First-principles data

## Fe<sub>5</sub>Pt<sub>3</sub> [#139], double counting: fixed, bands: r2scan, kelvin: 600
r2SCAN+DMFT at 600 K with a fixed double counting, paramagnetic results
paramagnet's gap by DMFT: 0.0 eV
paramagnet's largest lasting local moment along one axis by DMFT: 2.30 μB
largest instantaneous local moment along one axis by DMFT: 2.66 μB